With HSE06 on r²SCAN+rVV10 geometries, we obtain for the 180° domain wall on (010) in polar orthorhombic (Pca21) Zr0.750Ti0.250O2 (with the tetragonal pattern reversed and the polar layers in register, which is locally Pbca, one random arrangement of 168 sites) (remark: not checked against measurements) a wall energy of 77 mJ/m² and a mean barrier for the wall to move one step, held flat (with oxygen crossing the cation plane) of 292 mJ/m².
With DD-RSH-CAM, we obtain for arsenic in an interstitial position in molybdenite (MoS2) (space group P6_3/mmc) (remark: a lower state may be missing; a further charge may be stable; this method missed its lab check) a lowest stable charge of -1 e.
With r2SCAN, we obtain for zirconium oxide (ZrO2) (space group P4_2/nmc) (tetragonal structure, in shear on (010) along [100], other stresses relaxed) a stiffness of the softest long-wavelength acoustic wave (at 7% shear strain) of 6.1 GPa.
With r²SCAN-D4//ωB97X-D3(BJ), we obtain for e + FeBr(CO)2 → CO + FeBr(CO)+ + 2e (dissociative ionization, gas phase) (remark: not checked against measurements; a ground state's spin is unsure) a thermochemical threshold energy at 0 K of 9.59 eV.
With RPBE on r²SCAN geometries, we obtain for Al solute atom at an Pt lattice site, coherent TB on (111), in Pt (space group Fm-3m) (remark: not checked against measurements) a segregation energy (on the site nearest the fault plane, negative if bound) of 0.015 eV and a segregation energy (on the lowest site near the fault, negative if bound) of -0.017 eV.
With LAK, we obtain for intermetallic ZrAu3 (space group Pmmn) (a < b setting) (remark: not checked against measurements) a ballistic conductance per area (across the (111) plane) of 0.517 ×10¹⁵ S/m² and a ballistic conductance per area (mean over all planes) of 0.539 ×10¹⁵ S/m².
With r²SCAN+rVV10, we obtain for H2O2 adsorbate on a bare α-Al2O3(0001) slab (intact molecule, surface coverage 0.73 nm^-2) a shortest bond from adsorbate O to surface Al of 1.93 Å, a shortest hydrogen bond (O-H···O, from the adsorbate's H to the acceptor) of 1.72 Å, a largest change in O-H bond length on adsorption of 0.038 Å and a largest change in O-O bond length on adsorption of 0.006 Å.
Calculations on the Sc–Br pair (neutral atoms, isolated) (energetically lowest electronic state obtained) with scalar-relativistic r²SCAN yield a highest occupied orbital energy (0.6 Å apart) of -5.11 eV, a highest occupied orbital energy (0.7 Å apart) of -4.58 eV, a highest occupied orbital energy (0.8 Å apart) of -3.06 eV, a highest occupied orbital energy (0.9 Å apart) of -2.11 eV, a highest occupied orbital energy (1 Å apart) of -3.20 eV and a highest occupied orbital energy (1.1 Å apart) of -2.88 eV.
With ωB97M-V/SMD//B3LYP-D4 with no outer waters, we obtain for the addition of one electron and one H⁺ to [VOF(H2O)4]⁺ to give [VF(OH)(H2O)4]⁺ in aqueous solution (remark: this method missed its lab check; the method's mean absolute error on like measurements is 0.49 V) a standard reduction potential vs SHE of 0.63 V.
With r²SCAN-D4//ωB97X-D3(BJ), we obtain for the gas-phase dissociation isoprene → CH2CHC(CH2)2 + H (parent molecule: 2-methyl-1,3-butadiene) (remark: not checked against measurements) a bond dissociation energy at 0 K of 3.58 eV.
Calculations on the addition reaction OsO4 + CH4 → OsO2(CH3O)(OH) in the gas phase with r²SCAN-D4//ωB97X-D3(BJ) (remark: not checked against measurements) yield a reaction enthalpy at 298 K of 23.9 kJ/mol.
Calculations on the [MoCl(OH)5]²⁻ anion in water (octahedral, S = 1) with B3LYP-D4/C-PCM with no outer waters yield a highest harmonic wavenumber of 3787 cm-1.
With RPBE//rev-vdW-DF2, we obtain for the step MoO2I2* + Al* → MoO2I* + AlI* on Mo(321) with a preadsorbed Al coverage of 5.4 nm⁻² (lateral cell area: 1.11 nm²) (remark: it may split as it lands) an activation barrier from the separately adsorbed reactants of 0.14 eV.
With rev-vdW-DF2, we obtain for NH2 adsorbed on Al/Sc-terminated Al3Sc(111) (lateral cell area: 1.16 nm²) (remark: not checked against measurements; the surface itself rearranges; at best metastable in rev-vdW-DF2) a mean formation energy per adsorbate (13.8 per nm², against NH3(g) and H2(g)) of -0.29 eV.
Calculations on the gas-phase ligand-exchange reaction BCl3 + SiH2I2 → BCl2I + SiH2ClI with PW6B95-D3(BJ)//ωB97X-D3(BJ) (remark: not checked against measurements) yield a reaction enthalpy at 298 K of 15.7 kJ/mol.
Calculations on the Fe–Te pair (neutral atoms, isolated) (lowest-lying state found, classical elastic scattering, repulsive part of the interaction, vs. relative kinetic energy) with scalar-relativistic r²SCAN (remark: not checked against measurements) yield a momentum-transfer cross section (at 100 eV) of 4.45 Å², a momentum-transfer cross section (at 300 eV) of 2.80 Å², a momentum-transfer cross section (at 1000 eV) of 1.49 Å² and a momentum-transfer cross section (at 3000 eV) of 0.791 Å².